Computed values

When neutral Al on the Cu site (next to 8 Al, 3 Cu and 3 Ni) in CoNi₂Cu₃Al₆ (Cmmm, orthorhombic) (periodic cell with 24 atoms) is calculated with DFT-r2SCAN, the mean density of states in a window of roughly ±0.4 eV centred on E_F is 0.226 states/eV per atom, the degree of spin polarisation around E_F is -14.38 %, the net spin magnetisation per cell is 1.332 μ_B and the largest local magnetic moment (spin contribution) is 0.799 μ_B.